Computed values

α-cristobalite SiO2(101) surface with 4.9 single silanol groups per nm², band of the bend of CH bonded to two C and Zr (mixed with the rock of CH3 bonded to N; the 3rd highest in wavenumber of 6 such; 2 modes per cell) at the reacting site after the step O-SiMe3* + ZrCp(NMe2)3 → O-Zr(C5H5)(NMe2)2* + SiMe3(NMe2) (earlier: SiMe3(NMe2) binds at O-H and loses NMe2 as HNMe2), cell area 1.6 nm² by rev-vdW-DF2 (remark: not checked against measurements; the product may have lower forms) → infrared intensity (per cell, field normal to the surface) 1.1 km/mol